First-principles data

| formula | space group | case | method | remark | result |
|---|---|---|---|---|---|
| ordered Ge2.5Si0.5N4 | R-3m, #166 | N-site C (next to 4 Ge), on 1 of 16 sublattice sites | GGA-PBE | doubtful | total spin magnetic moment of the cell 0.120 μB; largest local magnetic moment (spin contribution) 0.031 μB |
| FeAl2O4 | Fd-3m, #227 | neutral Li interstitial, calculated in a cell of 28 atoms | r²SCAN | - | total spin magnetic moment of the cell 0.153 μB; largest local magnetic moment (spin contribution) 3.164 μB |
| K4Li2AsP | Amm2, #38 | neutral Li vacancy, biaxial ε_∥ = -3%, (001) plane in the ordered lattice's basis, cell size 32 atoms | GGA-PBE | doubtful | total spin magnetic moment of the cell 1 μB |
| 2H-AlN | - | neutral N vacancy, calculated in a cell of 36 atoms | RPBE | - | total spin magnetic moment of the cell 1 μB; largest local magnetic moment (spin contribution) 0.166 μB |
| willemite-II Si3N4 | I-43d, #220 | N-site O, on 1 of 16 sublattice sites | mBJ | doubtful | total spin magnetic moment of the cell 0.250 μB; largest local magnetic moment (spin contribution) 0.017 μB |
| Tl2As2SnS6 | P-3, #147 | neutral S on the Tl site, calculated in a cell of 33 atoms | GGA-PBE | - | total spin magnetic moment of the cell 0.999 μB; largest local magnetic moment (spin contribution) 0.273 μB |
| Al2SeS | P-6m2 | neutral Al-on-S antisite, 72-atom cell | PBE+D3 | - | total spin magnetic moment of the cell 1 μB; largest local magnetic moment (spin contribution) 0.050 μB |
| CdZn5O6 | P3m1, #156 | Zn-site In (site 2 of 5), 20% In doping | PBE+D3(BJ) | doubtful | total spin magnetic moment of the cell 0.183 μB; largest local magnetic moment (spin contribution) 0.129 μB |
| CaMoO4 | I41/a | Ta substituting for Mo, 25% Ta | GGA-PBEsol | doubtful | total spin magnetic moment of the cell 0.001 μB; largest local magnetic moment (spin contribution) 0.001 μB |
| Y2ScAlO6 | R-3, #148 | neutral Y vacancy, calculated in a cell of 40 atoms | GGA-PBEsol | - | total spin magnetic moment of the cell 2.982 μB; largest local magnetic moment (spin contribution) 0.331 μB |
| L10 NiCu | - | Cu-site Mn, on 1 of 16 sublattice sites | GGA-PBE | - | total spin magnetic moment of the cell 5.937 μB; largest local magnetic moment (spin contribution) 3.103 μB |
| In2GaAlO6 | R3 | Hg substituting for Al, 1 in 4 | GGA-PBE | - | total spin magnetic moment of the cell 1 μB; largest local magnetic moment (spin contribution) 0.121 μB |
| cubic BaZrO3 | Pm-3m | Fe substituting for Zr, 25% Fe | GGA-PBEsol | - | total spin magnetic moment of the cell 4 μB; largest local magnetic moment (spin contribution) 3.476 μB |
| Y2SSe2 | P-6m2, #187 | neutral Y vacancy (6-fold site), biaxial ε_∥ = -1%, (0001) plane in the ordered lattice's basis, cell size 35 atoms | GGA-PBEsol | doubtful | total spin magnetic moment of the cell 0.998 μB |
| ordered Si2.5Ge0.5N4 | Pm, #6 | Si-site In (site 1 of 5), on 1 of 10 sublattice sites | revPBE+D3(BJ) | doubtful: the moment doesn't fit the electron count, so bands are partly filled on this k-mesh | total spin magnetic moment of the cell 0.768 μB; largest local magnetic moment (spin contribution) 0.246 μB |
| Sc3AlN4 | Pmmm | neutral Al vacancy, under +0.75% of biaxial strain in the (100) plane ({110} on the underlying cubic axes), 32-atom cell | GGA-PBEsol | doubtful | total spin magnetic moment of the cell 0.471 μB; largest local magnetic moment (spin contribution) 0.041 μB |
| Co3Sn2S2 | R-3m | Bi substituting for Sn (6-fold site), 1 in 8 | GGA-PBE | - | total spin magnetic moment of the cell 5 μB; largest local magnetic moment (spin contribution) 0.488 μB |
| GaAl2N3 | P63mc | Si substituting for Ga, 25% Si | PBE+D2 | doubtful | total spin magnetic moment of the cell 0.168 μB; largest local magnetic moment (spin contribution) 0.021 μB |
| hexagonal CsMgCl3 | - | neutral Cl vacancy, calculated in a cell of 30 atoms | PBE+D3(BJ) | - | total spin magnetic moment of the cell 0.999 μB; largest local magnetic moment (spin contribution) 0.047 μB |
| In2Ga3AlP6 | P3m1, #156 | neutral In on the P site (site 5 of 6), calculated in a cell of 36 atoms | r2SCAN+D3(BJ) | doubtful | total spin magnetic moment of the cell 0.250 μB; largest local magnetic moment (spin contribution) 0.021 μB |
| ordered GaSb0.25As0.75 | P-43m, #215 | neutral Ga on the As site, calculated in a cell of 32 atoms | PBEsol+D3(BJ) | - | total spin magnetic moment of the cell 0.000 μB; largest local magnetic moment (spin contribution) 0.000 μB |
| SnO | Pmn21 | N substituting for O, 1 in 16 | r2SCAN+D3(BJ) | doubtful: the moment doesn't fit the electron count, so bands are partly filled on this k-mesh | total spin magnetic moment of the cell 0.777 μB; largest local magnetic moment (spin contribution) 0.203 μB |
| RbLaS2 | R-3m | As substituting for S, 1 in 14 | r²SCAN | - | total spin magnetic moment of the cell 1 μB; largest local magnetic moment (spin contribution) 0.506 μB |
| B2 KCl | Pm-3m | S substituting for Cl, 1 in 16 | GGA-PBEsol | - | total spin magnetic moment of the cell 0.997 μB; largest local magnetic moment (spin contribution) 0.458 μB |
| SiO2 | C2, #5 | Si-site Al (site 3 of 3), on 1 of 8 sublattice sites | r²SCAN | - | total spin magnetic moment of the cell 1 μB; largest local magnetic moment (spin contribution) 0.159 μB |
| InGa2N3 | P6_3mc, #186 | neutral Ga vacancy (site 1 of 2), calculated in a cell of 36 atoms | GGA-PBEsol | doubtful: the moment doesn't fit the electron count, so bands are partly filled on this k-mesh | total spin magnetic moment of the cell 2.261 μB; largest local magnetic moment (spin contribution) 0.482 μB |
| LaBiO3 | R3c, #161 | Bi-site Pb, on 1 of 6 sublattice sites | GGA-PBEsol | - | total spin magnetic moment of the cell 1 μB; largest local magnetic moment (spin contribution) 0.208 μB |
| InGa3Al2N6 | P3m1, #156 | neutral Ga vacancy (site 1 of 3), calculated in a cell of 36 atoms | PW91 | doubtful: the moment doesn't fit the electron count, so bands are partly filled on this k-mesh | total spin magnetic moment of the cell 2.75 μB; largest local magnetic moment (spin contribution) 0.281 μB |
| zinc-blende BP | - | P-site Ge, on 1 of 27 sublattice sites | GGA-PBEsol | doubtful | total spin magnetic moment of the cell 0.000 μB; largest local magnetic moment (spin contribution) 0.000 μB |
| Mg3CdZn4O8 | Pm, #6 | neutral Mg vacancy (site 3 of 3), calculated in a cell of 32 atoms | r²SCAN | - | total spin magnetic moment of the cell 2 μB; largest local magnetic moment (spin contribution) 0.372 μB |
| ZrCoNiSi2 | I-4m2 | Ta substituting for Zr, 1 in 5 | GGA-PBEsol | doubtful | total spin magnetic moment of the cell 2.429 μB |
| Pd5Ni | P-3m1, #164 | Pd-site Au (site 1 of 3), on 1 of 20 sublattice sites | r²SCAN | doubtful | total spin magnetic moment of the cell 10.37 μB |